Compound & Space group & Case & Method & Calculated E$_{g}$ (direct) [eV] \\
\hline
AgGaSe$_{2}$O$_{8}$ & #12 & -2% biaxial strain in the (001) plane & LDA & 1.507 \\